Simulation summary

rev-vdW-DF2 gives the (110) surface plane of BaCuAs (No. 109) (4.7 Å film) an electron affinity of 2.98 eV. SevenNet-0 (machine-learned potential) gives Fe3Ga2SiGe3 (No. 63) a bulk modulus of 114 GPa.